Calculated properties

compound  system  method  remark  stacking energy relative to AcBbA BcCaB [meV per unit cell]  vertical distance between the nearest atomic planes of adjacent layers [Å]  electrostatic potential step Δφ across the slab (vacuum above minus below) [mV]
bilayer of α-In2Se3-type In2S3 (fourfold side down) on α-In2Se3-type In2S3 (fourfold side up) with its upper layer shifted 5/12 of the cell's long diagonal from AcBbA AbBcA stacking  at -2% biaxial strain, sites lettered from the bottom, anions in capitals, AcBbA BcCaB is at 1/3  r²SCAN+rVV10  not checked against measurements; a layer's own planes slip at some shifts, so it may keep its form only by symmetry  7.94  3.106  7.4